Formula & Symmetry & Case & Functional & Remark & Result & measured \\
\hline
Cu3HgTe2 & C2/m & - & r2SCAN+rVV10 & - & net spin moment 0.0 μB/atom & - \\
monticellite (CaMgSiO4) & - & - & r2SCAN & - & crystal density 3.06 g/cm³; signed distance to the hull of all other phases (positive above) -14 meV per atom; cohesive energy of the solid 6.05 eV per atom & density = 3.06 g/cm³ (monticellite (olivine type)) \\
NaCl-type ThP & - & - & r2SCAN & - & net spin moment 0.0 μB/atom & - \\
Cu3GaSe4 & I-42m & pair: Cu Ga & a learned potential, in random cells that it relaxed and DFT didn't & - & chemical ordering energy from an ML potential on its own optimized structures, without DFT reoptimization 12 meV per atom & - \\
NaCo2Si3(100) & Cmcm & - & r2SCAN & on the CoSi side of (100), N next to Si, H to Co & activation barrier Ea for dissociative adsorption of NH3(g) calculated with the r2SCAN functional 0.12 eV; r2SCAN activation energy for dissociation of adsorbed NH3 1.04 eV; ETS(NH3 dissociation, r²SCAN) 0.117 eV; adsorption energy ΔE_ads of NH3 dissociated into neighboring fragments, calculated with r2SCAN -0.97 eV & - \\
Mg6Ni16As7 & Fm-3m & - & r2SCAN & - & net spin moment 0.0 μB/atom & - \\
Zn2Co3O8 & P63mc & - & r2SCAN+U & - & calculated direct band gap 1.39 eV & - \\
ErCo2Si2(103) & I4/mmm & no spin & r2SCAN & - & electron work function 4.2 eV & - \\